Calculated properties

| Formula | Space group | Theory | Remark | Formation energy referenced to the R$\bar{3}$m phases of K$_3$Ag$_3$Bi$_2$ and K$_3$Ag$_3$P$_2$ [meV per atom] |
|---|---|---|---|---|
| K3Ag3BiP | R3m | PBEsol+SOC | doubtful: it includes the strain energy of another functional's geometry | 18.29 |